First-principles data

We ran DFT-PBEsol on the (110) face of orthorhombic calcium platinum hydride (CaPtH4) (Immm, no. 71) (12.0 Å slab) and found that its surface energy is 0.37 J/m².
We ran PET-OMat-S (machine-learned potential) on As substituting for Si (8-fold site) in Nb5Si4 (P63/mcm) (1 in 16) and found that its substitution energy is 0.57 eV.
We ran DFT-PBEsol on the hexagonal Hf-Au-Cu-Al compound Hf3Au2CuAl3(10-10) surface (P-62m, no. 189) (11.6 Å slab) and found that its surface energy is 2.03 J/m².
When the (101) face of tetragonal rubidium palladium iodide (Rb2PdI6) (I4/m, no. 87) (19.0 Å slab) is calculated with BLYP, the ionization energy is 5.27 eV.
We ran DFT-PBEsol on trigonal Mg-Mn-Pd compound Mg2MnPd3 (P-3m1, no. 164) (remark: not the ground state) and found that its density of states within about 0.4 eV of the Fermi level is 0.448 states/eV per atom, its spin polarisation near the Fermi level is -24.90 %, its elastic constant C11 is 187.9 GPa, its elastic constant C12 is 98.76 GPa, its elastic constant C13 is 69.47 GPa and its elastic constant C33 is 216.9 GPa.
We ran DFT-PBEsol on La2CrIr3P4 (P-4m2) (remark: not the ground state) and found that its density of states within about 0.4 eV of the Fermi level is 0.435 states/eV per atom, its spin polarisation near the Fermi level is -1.67 % and its largest spin moment on one atom is 2.185 μB.
When a Ta_Zr center (next to 6 S) in trigonal S3 Se2 Te1 Zr3 (P3m1, no. 156) (1/12 substitution) is calculated with rev-vdW-DF2 (remark: doubtful: it includes the strain energy of another functional's geometry), the substitution energy is 2.16 eV.
When orthorhombic tin platinum oxide (SnPtO4) (Cmmm, no. 65) is calculated with r²SCAN+D3(BJ)-ATM, the volume is 11.4 Å³ per atom.
We ran PET-OMat-S (machine-learned potential) on tetragonal Ir-Co-Ni-Al compound IrCo2Ni2Al5 (P4mm, no. 99) and found that its formation energy is -0.68 eV per atom.
We ran DFT-r2SCAN on rhombohedral chromium hafnium vanadium nitride (Cr2HfVN4) (R3m, no. 160) and found that its volume is 9.8 Å³ per atom.
We ran DFT-r2SCAN on a Ti_Zr center in tetragonal C2 N2 Nb3 Zr1 (P4/mmm, no. 123) (1/4 substitution) and found that its density of states within about 0.4 eV of the Fermi level is 0.384 states/eV per atom.
When tetragonal Ta-W compound Ta2W3 (P4/mmm, no. 123) is calculated with DFT-HSE06 (remark: doubtful: it includes the strain energy of another functional's geometry), the formation energy is -0.10 eV per atom.
When orthorhombic Cs2 Pd1 Se1 Te1 (Pmc2_1, no. 26) is calculated with DFT-PBEsol, the bulk modulus is 25 GPa.
We ran DFT-PBEsol on a Co_Ni center in hexagonal Y-Ni-Pb compound Y5NiPb3 (P6_3/mcm, no. 193) (1/4 substitution) and found that its density of states within about 0.4 eV of the Fermi level is 0.736 states/eV per atom.
When the (10-10) surface of Pb2SnS2Se (P-3m1) (10.9 Å film) is calculated with DFT (LDA), the electron affinity is 4.35 eV.
We ran DFT-r2SCAN on the monoclinic Ge2 Nb1 Si2 W1(100) surface (C2/m, no. 12) (4.1 Å slab) and found that its work function is 4.50 eV.